Simulation summary

| Compound | System | Functional | Remark | Bond length O-In [Å] | Bond length O-Zr (to the adsorbate) [Å] |
|---|---|---|---|---|---|
| hydroxylated cubic bixbyite In2O3(111) (3.4 bridging OH/nm²) | surface O atom (bonded to In, and to Zr of the adsorbate; 0.6 Å above the adsorbate-free surface's top heavy atom) beside the adsorbed product of the step O-H* + ZrCp(NMe2)3 → O-Zr(C5H5)(NMe2)2* + HNMe2, coverage 0.56 per nm² | r2SCAN+rVV10 | the product may have lower forms | 2.12 | 1.85 |